DFT results

Crystal	Symmetry	Case	Theory	Remark	Result
bare (110)-oriented tungsten surface	-	C atom (in C3H9Si; bonded to 3 H and Si) of reacted SiHMe3 (split into C3H9Si (on W) and H (on W)), adsorbed at a surface density of 0.88 × 10¹⁴ per cm²	RPBE ΔSCF on r²SCAN+rVV10 geometries	not checked against measurements; other products may be lower	core-level C 1s binding-energy shift (relative to C bonded to 3 H and Si in gaseous SiHMe3, after adding the adsorbate-free surface's work function) -1.39 eV
amorphous In-Ga-Zn oxide (In:Ga:Zn = 2:1:1)	-	O atom (bonded to 2 In, 1 Ga and 1 Zn at 1.94 to 2.35 Å), defect-free, quenched sample 5	r²SCAN with semicore states	such values missed their lab check; a learned potential made the glass	¹⁷O NMR quadrupolar coupling parameter C_Q -3.97 MHz
clean monoclinic ZrO2(-111) surface	-	ligand transfer O* + SO2Cl2 → O-SO2Cl* + Cl*, which hands Cl to a top Zr atom (originally bonded to 6 O), 1.33 nm² surface cell	ωB97M-V//r²SCAN+rVV10	not checked against measurements	adsorption energy of the reactant in the initial state, negative when bound -1.06 eV; reaction energy referenced to the separated reactants -3.71 eV
single Al interstitial in amorphous SiOₓ, x = 1.75	-	net charge +1, mean of the cells	r2SCAN	the glass is a bond-switching model	total spin moment at the transition state (TS) of the hop 0 μ_B; dNN(Al) at the migration transition state 1.99 Å; strain energy of the amorphous host at the migration saddle point 1.56 eV
ordered Hf0.5Zr0.5O2	No. 7	Pt dopant on a Hf site, total magnetic moment 1 μB for q = -5 and 0 μB for q = -6	DD-r²SCAN	it has rearranged away from the named sites; one charge is never the lowest (negative U); an unsure charge correction	(5-/6-) level relative to the valence band maximum 4.61 eV; (5-/6-) level's depth below the conduction band minimum 1.72 eV
Cu	No. 225	free-standing (110) slab, 1.39 nm thick,, 11-atomic-layer-thick film	r2SCAN	this method missed its lab check on elements' work functions	WF 4.30 eV
interstitial O2 molecule in amorphous In-Ga-Zn oxide (In:Ga:Zn = 1:3:2)	-	averaged over sites adjacent to voids, EF at the CBM, relative to O2 gas	HISS	a learned potential made the glass; not checked against measurements, and a related check on crystals missed; without dispersion	E^f (q = 0) 1.02 eV; E^f (q = -1) -0.23 eV; E^f (q = -2) -1.28 eV
theta-Al2O3	C2/m	vacancy of Al, charge +2, spin 3/2, on the Al site with 4 O at a mean 1.77 Å, about C1 symmetry, nucleus: O with 2 Al at 1.90 Å, with the most spin	r²SCAN on HSE06 geometries	a lower, rearranged state exists; the state is in doubt; the ground state is unsure; in a test radical the isotropic part was over 25% off the all-electron value	¹⁷O Fermi contact term -33.6 MHz; electron–nuclear dipolar coupling constant T for ¹⁷O (A∥ = A_iso + 2T) -43.2 MHz
monoclinic HfO2	-	Fe dopant on a Hf site, charge -1, spin 5/2, about C1 symmetry, nucleus: O with 1 Fe at 1.96 Å and 2 Hf at 2.02 to 2.11 Å, 1.96 Å from the atom with the most spin	PBEsol on HSE06 geometries	-	¹⁷O Fermi contact term -13.5 MHz; electron–nuclear dipolar coupling constant T for ¹⁷O (A∥ = A_iso + 2T) -2.64 MHz; ¹⁷O quadrupole coupling constant -1.31 MHz; net spin within the atom's Voronoi cell 0.178 electrons
amorphous phase of InGaZnO4 (3 K/ps quench)	-	O atom (bonded to 2 In and 2 Ga; 2.71 Å from the defect) at interstitial H (charge -1; as H on metal; nearest metals In at 1.8 Å, Ga at 2.1 Å, Ga at 2.6 Å, Ga at 2.8 Å and Ga at 2.8 Å)	r2SCAN	not checked against measurements; a learned potential made the glass; usually not the lowest form at this charge; includes a lasting rearrangement of the glass; without the cell's charged background, about 0.2 eV higher per unit of positive charge; with the core hole its sign may differ	initial-state oxygen 1s core-electron binding energy minus its mean value in the film without defects 0.38 eV; O 1s BE shift (initial state only, same atom, defective minus pristine) -0.04 eV
Zn on Hf's site near the interface of amorphous HfO2 on amorphous InGaZn4O7	-	1.0 Å into the amorphous HfO2 from interface 1, at a site bonded to 5 O	HSE06	one site in one model	net magnetic moment (spin only) in charge state -1 1 μ_B; shortest bond length of the Zn atom, to O, charge state -1 1.934 Å; intrinsic atomic orbital (IAO) partial charge of Zn in charge state -1 1.50 e; maximum Hirshfeld spin moment on a single atom (O), charge state -1 0.50 μ_B
monoclinic (P21/c) HfO2 with La on 3.12% of the cation sites and F on 1.56% of the anion sites	-	stress-free, one quasi-random Hf31LaO63F cell	PBEsol	not checked against measurements	calculated E_gap (counting any defect levels) 4.0 eV
fluorinated β-Ga2O3(010), with 11.6 F per nm²	-	reaction Ga(OiPr)* + F* + iPrOH(g) → Ga(OiPr)2* + HF(g) at a top Ga atom (originally bonded to 3 F and 2 O), 1.37 nm² cell	rev-vdW-DF2//r²SCAN+rVV10	not checked against measurements; a state may be metastable; the surface is metastable, as it has a lower form	ΔE_rxn for the ligand-uptake step -0.04 eV
the gas-phase dissociative electron attachment e⁻ + ClF3 → ClF2 + F⁻	-	-	B2GP-PLYP-D3(BJ)//ωB97X-D3(BJ)	not checked against measurements	0 K thermochemical threshold energy -1.50 eV
SiMe3(OH) adsorbed on α-cristobalite SiO2(101) with 2.4 OSiMe3 and 2.4 OH per nm²	-	molecularly adsorbed at 0.61 per nm²	rev-vdW-DF2//r²SCAN+rVV10	not checked against measurements; distant slab atoms move, so it may depend on the cell's size; one of several forms of this termination	ΔE_ads (negative means binding) -0.57 eV
bulk solid ZnF2	P42/mnm	etch reaction ZnF2(s) + 2 CH4(g) → Zn(CH3)2(g) + 2 HF(g)	RPBE//r²SCAN+rVV10	only r2SCAN+rVV10 has a lab check's verdict	net reaction energy per atom removed 2.97 eV